Computed values

compound & case & method & remark & result \\
\hline
tungsten (110) after deposition of 14.2 O per nm² onto the bare surface & one impact of a neutral 15 eV Ar atom, incident along the normal, on a line that passes 1.43 Å from O 1.2 Å above the top and 1.75 Å from O 1.2 Å above the top, slab temperature 0 K, depth below the host's uppermost atom (above it counts as negative) & r2SCAN molecular dynamics & one trajectory, not a mean & slab KE at t = 278.5 fs 3.07 eV \\
hydroxylated monoclinic HfO$_{2}$($\bar{1}$11), 2.3 terminal and 2.3 bridging OH groups per square nanometre, after 4.6 OH-to-chlorine exchanges per square nanometre & one impact of a neutral 25 eV Ar atom, normal incidence, aimed 0.1 Å from the highest Hf atom, on a line passing 1.97 Å from an Cl 1.2 Å above the top and 0.10 Å from an Hf 0.3 Å below the top, slab at 0 K, depths below the host's highest atom, negative above it & r2SCAN molecular dynamics & the total energy wasn't well conserved; one trajectory, not a mean & slab KE at t = 1.2 fs 0.00 eV; slab KE at t = 7.1 fs 0.00 eV; slab KE at t = 13 fs 0.01 eV; slab KE at t = 19 fs 0.13 eV; slab KE at t = 25.2 fs 0.85 eV; slab KE at t = 33.4 fs 4.79 eV \\